Formula; Space group; Case; Method; Result
CuP10; P-1, #2; O substitutional on P, lattice site 2i, frac. coords [0.25, 0.91, 0.55]; r2SCAN+rVV10 with HSE06 band edges; "number of singly occupied orbitals in the +1 charge state 0.00; number of singly occupied orbitals in the 0 charge state 1; number of singly occupied orbitals in the -1 charge state 0.00"
SnS2; P-3m1, #164; -; r2SCAN+rVV10; "E_exf 15.9 meV/Å²; layer exfoliation energy (ΔE_exf) 61 meV atom⁻¹; IE (monolayer) 7.11 eV"
Fe2Rh4ZnGa; P4/mmm; (101) surface, ending in ZnGa over 2 Rh; r2SCAN; work function 4.66 eV
Pb2Ti3O8; C2/m, #12; (100) slab, Pb-terminated, with O beneath, from the bulk band edges; r2SCAN+rVV10; conduction band minimum below the vacuum level 2.73 eV